{"formula": "reaction Mo(PhMe)2* → Mo(cyclo[C(CH2)CHCHCHCHCH])(PhMe)* + H* on Mo(110)", "xc": "harmonic transition-state theory on r²SCAN+rVV10//rev-vdW-DF2", "remark": "the same calculation in rev-vdW-DF2 missed its lab check on barriers; an adsorbate's ring lies on the surface, and has nearly left its metal", "log10 of the backward rate constant in s⁻¹ (300 °C, per site at unit coverages)": -24.7}
{"formula": "reaction CuI* → Cu* + I* on Al-terminated θ-CuAl2(001) precovered with 6.8 I per nm²", "case": "in-plane cell area 1.46 nm²", "xc": "harmonic transition-state theory on optB88-vdW//rev-vdW-DF2", "remark": "the same calculation in rev-vdW-DF2 missed its lab check on clean surfaces' barriers; the surface itself rearranges; an adsorbed atom has sunk below the surface; an adsorbed state may be short-lived; the saddle has no imaginary mode on a rigid slab; the saddle is mainly another motion than the bond's breaking; may be too fast, as any rise to the separated fragments isn't counted; a reactant or product has no intact minimum", "log10 of the backward rate constant in s⁻¹ (300 °C, per site at unit coverages)": 9.2}
{"formula": "Al(CH3)3* → Al(CH3)2* + CH3* over RhAl(110) terminated by Al and Rh, CH3 precoverage 7.9 nm⁻²", "case": "in-plane cell area 1.01 nm²", "xc": "harmonic transition-state theory on optB88-vdW//rev-vdW-DF2", "remark": "the same calculation in rev-vdW-DF2 missed its lab check on clean surfaces' barriers; the barrier may be too high, as the path starts above the reactants' lowest state", "log10 of the backward rate constant in s⁻¹ (300 °C, per site at unit coverages)": 8.9, "log10 of the reaction probability per collision from the gas (300 °C, if the layer doesn't block it)": -18.4}
{"formula": "Mo(NH3)(PF3)3* → Mo(PF3)3* + NH3* on the Mo/N-terminated β-Mo2N(001) surface", "xc": "harmonic transition-state theory on r²SCAN+rVV10//rev-vdW-DF2", "remark": "the same calculation in rev-vdW-DF2 missed its lab check on barriers; the program warned about an electronic state", "log10 of the backward rate constant in s⁻¹ (300 °C, per site at unit coverages)": 9.1}
{"formula": "Ta(CH3O)4(NH3)* dissociation to Ta(CH3O)4(NH2)* + H* over ε-TaN(10-11) with N termination", "xc": "harmonic transition-state theory on r²SCAN+rVV10//rev-vdW-DF2", "remark": "the same calculation in rev-vdW-DF2 missed its lab check on barriers; a bond is so stretched that an adsorbate may be little more than its pieces", "log10 of the backward rate constant in s⁻¹ (300 °C, per site at unit coverages)": -4.5}
{"formula": "the reaction Ir(CH2CHCHCH2)(Cp)* → Ir(cyclo[CCHCHCHCH])(CH2CHCHCH2)* + H* on Ir(100)", "xc": "harmonic transition-state theory on optB88-vdW//rev-vdW-DF2", "remark": "the same calculation in rev-vdW-DF2 missed its lab check on barriers; an adsorbate's ring lies on the surface, and has nearly left its metal", "log10 of the backward rate constant in s⁻¹ (300 °C, per site at unit coverages)": -27.7}
{"formula": "the reaction Co(tmeda)(C2H5)Cl* → Co(tmeda)(C2H4)Cl* + H* on Co(0001)", "case": "tmeda: tetramethylethylenediamine", "xc": "harmonic transition-state theory on rev-vdW-DF2", "remark": "this method missed its lab check on barriers; a bond is so stretched that an adsorbate may be little more than its pieces; the barrier may be far too high, as the path may not begin at the reactant's lowest pose; further bonds break past the saddle", "log10 of the backward rate constant in s⁻¹ (300 °C, per site at unit coverages)": -6.2}
{"formula": "reaction AlH(CH3)2* → AlH(CH3)* + CH3* on Al/Ni-terminated NiAl(110) precovered with 2.4 dmap per nm²", "case": "1.64 nm² cell, dmap: 1-dimethylamino-2-propoxide", "xc": "harmonic transition-state theory on rev-vdW-DF2", "remark": "this method missed its lab check on clean surfaces' barriers; the layer rearranges into a lower form than its reference; the layer has a lower arrangement that the search missed", "log10 of the backward rate constant in s⁻¹ (300 °C, per site at unit coverages)": 4.1}
{"formula": "reaction [CH3][N]1[SiH2]2[N]([CH3])[C]12[CH3]* → cyclo[C(CH3)N(CH3)SiH2N(CH3)]* on Ni/Si-terminated NiSi(010) (axes b < a < c)", "xc": "harmonic transition-state theory on rev-vdW-DF2", "remark": "this method missed its lab check on barriers; further bonds break past the saddle", "log10 of the backward rate constant in s⁻¹ (300 °C)": 7.4}
{"formula": "the reaction SiH2I2* → SiHI2* + H* on Si-terminated Mo3Si(110) precovered with 3.7 N(CH3)2 per nm²", "case": "1.35 nm² cell", "xc": "harmonic transition-state theory on RPBE//rev-vdW-DF2", "remark": "the layer rearranges into a higher form than its reference, and a lower one may exist; the search may have missed a lower arrangement of the layer", "log10 of the backward rate constant in s⁻¹ (300 °C, per site at unit coverages)": 9.8}
{"formula": "bond cleavage in SiH3SiH* to yield SiH3* and SiH* on the Si-terminated HfSi(210) slab (bulk cell with b < c < a)", "xc": "harmonic transition-state theory on RPBE//rev-vdW-DF2", "log10 of the backward rate constant in s⁻¹ (300 °C, per site at unit coverages)": 8.2}
{"formula": "dissociation of adsorbed AlBrCl3 into AlCl3* and Br* on Al-terminated ZrAl3(110) (D0₂₃ structure)", "xc": "harmonic transition-state theory on r²SCAN+rVV10//rev-vdW-DF2", "remark": "the same calculation in rev-vdW-DF2 missed its lab check on barriers; no saddle, as the path falls straight to the products; a reactant or product has no intact minimum", "log10 of the backward rate constant in s⁻¹ (300 °C, per site at unit coverages)": 7.2}
{"formula": "SiH3CH3* → SiH2CH3* + H* on Si-terminated PtSi(011) (b < a < c) with 5.1 F nm⁻² preadsorbed", "case": "in-plane cell area 1.58 nm²", "xc": "harmonic transition-state theory on RPBE//rev-vdW-DF2", "log10 of the backward rate constant in s⁻¹ (300 °C, per site at unit coverages)": 11.1}
{"formula": "the reaction Si2H6* → SiH3SiH2* + H* on Rh(211) precovered with 5.6 Cl per nm²", "case": "1.07 nm² cell", "xc": "harmonic transition-state theory on rev-vdW-DF2", "remark": "this method missed its lab check on clean surfaces' barriers; a bond is so stretched that an adsorbate may be little more than its pieces; an adsorbed state may be short-lived; the saddle has no imaginary mode on a rigid slab; the saddle is mainly another motion than the bond's breaking", "log10 of the backward rate constant in s⁻¹ (300 °C, per site at unit coverages)": -6.1}
{"formula": "the reaction Si3H8* → SiH3SiH2* + SiH3* on Ni-terminated δ-Ni2Si(100) (axes b < a < c) precovered with 13.4 Si per nm²", "case": "1.05 nm² cell", "xc": "harmonic transition-state theory on RPBE//rev-vdW-DF2", "remark": "the surface itself rearranges", "log10 of the backward rate constant in s⁻¹ (300 °C, per site at unit coverages)": -7.8, "log10 of the reaction probability per collision from the gas (300 °C)": -15.0}
{"formula": "cleavage of SiH4* into SiH3* + H* on a NbSi2(10-12) slab terminated by Si and pre-covered by 7.8 CH3O per nm²", "case": "in-plane cell area 1.53 nm²", "xc": "harmonic transition-state theory on rev-vdW-DF2", "remark": "this method missed its lab check on clean surfaces' barriers; the surface itself rearranges; the layer rearranges into a higher form than its reference, and a lower one may exist; no saddle was found on the path", "log10 of the backward rate constant in s⁻¹ (300 °C, per site at unit coverages)": 9.1, "log10 of the reaction probability per collision from the gas (300 °C, if the layer doesn't block it)": -7.1}